Simulation summary

formula & symmetry & case & method & V/N [Å³/atom] \\
\hline
WGe2 & P6222 & - & MS-PBEl & 15.0 \\
C5H4N2O3Se2 & P-1 & P = 1.5 GPa & HSE06+D3 & 11.0 \\
Al8P5As3 & Amm2 & - & HSE06 & 21.4 \\
Cd3SbBr3 & Pm-3m & - & SCAN & 28.1 \\
Bi2 Ge2 Te5 & Cm & ε_biax = +1.6% in the (100) plane & PBEsol & 32.1 \\
Hg2 Pb3 Te6 Zn1 & Cmmm & - & PBEsol & 29.5 \\
Co3 Fe3 Pd2 & Fmmm & - & EAM (force field) & 12.4 \\
Ag4 C1 S1 Sr1 & P-6m2 & - & r2SCAN & 21.1 \\